DFT results

## Hf2GaC in P63/mmc, Zn substituting for Ga, 1 in 8
GGA-PBEsol results
substitution energy: 1.01 eV

## CaAgAuGeS4 in C2, monoclinic
GGA-PBEsol results
mean electron effective mass: 0.30 m_e

## BaCaRu3O10 in Cm, monoclinic
GAM results
net magnetic moment: 0.12 μB/atom

## Pd15AgSn4 in P4/mmm, tetragonal, neutral tin vacancy (site 1 of 2), supercell size: 40 atoms, reference: pure elements
r²SCAN+SOC results
remark: doubtful: it includes the strain energy of another functional's geometry
formation energy: 3.24 eV

## Pt3Cu4 (001) in I4/mmm, tetragonal, 12.1-Å-thick slab
HSEsol results
density of states within about 0.2 eV of the Fermi level: 0.352 states/eV per atom

## ScGe2BiSe5 in P3m1, trigonal, lithium replacing germanium (site 2 of 2), 1 of 8 replaced
r²SCAN+rVV10 results
substitution energy: -1.88 eV

## BiAsSe3 in R3m, rhombohedral, nanosheet, 3 ML
HISS results
remark: doubtful
electron affinity: 4.97 eV

## TaCo5 in Cmmm, (100) surface, 3.6 Å film
r²SCAN+rVV10 results
work function: 4.41 eV

## Au7Ag3 in P-1, triclinic, neutral gold vacancy (site 2 of 4), 30-atom simulation cell
r²SCAN results
remark: doubtful
density of states within about 0.4 eV of the Fermi level: 0.248 states/eV per atom

## CsGeO6I in P312, trigonal, neutral interstitial hydrogen atom, 27-atom simulation cell
TASK results
net spin moment of the cell: 1 μB
largest spin moment on one atom: 0.178 μB

## tantalum disulfide (TaS2) in R-3m, rhombohedral, bismuth replacing sulfur (site 1 of 2), 1 of 16 replaced
mBEEF results
density of states within about 0.4 eV of the Fermi level: 0.467 states/eV per atom

## NiO2F (110) in C222_1, orthorhombic, 7.9-Å-thick slab
GGA-PBEsol results
surface energy: 0.75 J/m2